Computed values

Q: What does HSEsol give for TiNbRu₃Ga in Amm2 (+3% uniaxial strain along [001])?
A: The volume is 14.3 Å³/atom.

Q: What does PBEsol give for Ba2TeH2 in P-3m1 (at 8 GPa) (remark: without LO-TO splitting)?
A: The highest zone-center phonon is 846 cm-1.

Task: estimate the r²SCAN+D3(BJ) result for RbGaPH in P6₃mc.
Answer: mean electronic relative permittivity 5.805, long-wavelength refractive index (mean over directions) 2.409 and birefringence (extraordinary less ordinary index) -0.488

Q: What does PBEsol give for CoGaGe in P4/nmm?
A: The density of states within about 0.4 eV of the Fermi level is 0.471 states/eV per atom, the spin polarisation near the Fermi level is 9.13 % and the largest spin moment on one atom is 0.513 μB.

Task: estimate the PBEsol result for ZrPdNiGe in F4̄3m.
Answer: density of states within about 0.2 eV of the Fermi level 0.498 states/eV per atom and mean Fermi velocity 4.050 10⁵ m/s

Q: What does OFR2 give for In₆S₂Se₂Te₅ in C2/m?
A: The density of states within about 0.4 eV of the Fermi level is 0.245 states/eV per atom.

Task: estimate the MACE-MPA-0 (machine-learned potential) result for Zr₃HfCN₃ in P4mm.
Answer: lowest optical phonon at the zone centre (negative if imaginary) 101.8 cm⁻¹

Task: estimate the PBEsol result for ordered Ga₀.₂Al₀.₈As in I4̄.
Answer: volume 22.8 Å³/atom

Q: What does PET-OMAD-S (machine-learned potential) give for Ti₆PdPb in Pm3̄?
A: The shear modulus (Hill average) is 52.07 GPa, the Young's modulus (Hill average) is 136.8 GPa, the elastic constant C11 is 206.1 GPa, the elastic constant C12 is 80.27 GPa, the elastic constant C44 is 45.89 GPa and the Poisson's ratio (Hill average) is 0.313.

Q: What does HSE06 give for MoPtAl2 in P4/mmm (-2% biaxial strain in the (001) plane)?
A: The lowest optical phonon at the zone centre (negative if imaginary) is 93.81 cm⁻¹.

Q: What does PBEsol give for YCuOS in P4/nmm?
A: The bulk modulus is 102 GPa.

Task: estimate the PET-OMAD-S (machine-learned potential) result for ordered KLiSe₀.₅Te₀.₅ in P4mm.
Answer: formation energy -1.14 eV/atom